cubic Ca(110)/hexagonal CaIn2P2(10-10), coincidence cell 2
functional: r²SCAN+rVV10 with HSE06 band edges
remark: this method failed a lab check: a barrier's change between two metals on one substrate
electron barrier height: 0.788 eV
hole barrier height: 0.353 eV

bilayer Ag2IF(H2O)
functional: r²SCAN+rVV10
ideal work of separation: 0.569 J m⁻²
tangential stiffness: 26.0 GPa/nm
interlayer gap between outermost atomic planes: 0.514 Å

hexagonal Mg(0001)/cubic BaS(100)
functional: r²SCAN+rVV10 with HSE06 band edges
remark: this method failed a lab check: a barrier's change between two metals on one substrate
electron barrier height: 0.507 eV
hole barrier height: 2.56 eV

Pbca HfO2(010) on R-3c Ga2O3(01-12)
functional: r²SCAN+rVV10 with HSE06 band edges
valence band offset ΔEv (positive if lower in the substrate): 0.487 eV
conduction band offset ΔEc (positive if lower in the substrate): 1.86 eV
expt.: the interface of Ga2O3 with HfO2: valence band offset 0.5 eV (HfO2's edge is the higher, Ga2O3 is beta phase); the interface of HfO2 with Ga2O3: conduction band offset 1.3 eV (HfO2's edge is the higher, single crystal, HfO2 by ALD, XPS Kraut method)

Ni4La3P4 (No. 71)
functional: r²SCAN
net spin moment: 0.0 μ_B/atom

cubic HfC(100)/cubic CaO(100) junction
functional: r²SCAN+rVV10
remark: this method failed a lab check: work of separation
work of separation W_sep: 2.38 J m⁻²

hexagonal CdSe(10-10)/tetragonal GeO2(100) heterostructure
functional: r²SCAN+rVV10 with HSE06 band edges
valence band offset ΔEv (positive if lower in the substrate): 2.66 eV
conduction band offset ΔEc (positive if lower in the substrate): 0.368 eV

monoclinic La2SiO5(100)/hexagonal MgTe(10-10) junction
functional: r²SCAN+rVV10
work of separation W_sep: 1.16 J m⁻²
shortest interfacial contact distance: 1.96 Å
interface dipole potential: -2.85 eV

hexagonal AlB2(0001)/cubic Au(111) junction
functional: r²SCAN+rVV10
work of separation W_sep: 2.88 J m⁻²
shortest interfacial contact distance: 2.60 Å
ΔΦ (film relative to the substrate): -0.992 eV

Immm Sr2PdO3(001) on P-4m2 CdZnTe2(100) [zincblende (110)]
functional: r²SCAN+rVV10
work of separation W_sep: 0.409 J m⁻²
shortest interfacial contact distance: 2.27 Å
interface dipole potential: -1.99 eV

Fm-3m Ag(100) on Pa-3 MgSe2(100)
functional: r²SCAN+rVV10
remark: this method failed a lab check: work of separation
work of separation W_sep: 0.895 J m⁻²

orthorhombic TaNi3(001)/hexagonal BN(0001)
functional: r²SCAN+rVV10 with HSE06 band edges
remark: this method failed a lab check: a barrier's change between two metals on one substrate
electron barrier height: 2.64 eV
hole barrier height: 2.88 eV

orthorhombic CuTe(001)/tetragonal Ga2AsP(100) [zincblende (110)] junction
functional: r²SCAN+rVV10
remark: this method failed a lab check: work of separation
work of separation W_sep: 0.307 J m⁻²

tetragonal Sn(110)/tetragonal Mn2Au(001) junction
functional: r²SCAN+rVV10
work of separation W_sep: 2.52 J m⁻²
shortest interfacial contact distance: 2.81 Å
ΔΦ (film relative to the substrate): 0.537 eV

Pm-3m CsPbF3(100) on Fm-3m RbBr(100)
functional: r²SCAN+rVV10
work of separation W_sep: 0.389 J m⁻²
shortest interfacial contact distance: 2.81 Å
interface dipole potential: -0.886 eV

SbSiTe3 (R-3)
functional: r²SCAN
misfit strain for the best symmetry-preserving match to Si(111): 6.2 %
in-plane strain for the best simple symmetry-conserving match to the silicon (111) substrate: 6.2 %
misfit strain for the best simple lattice match to Si(111): 6.2 %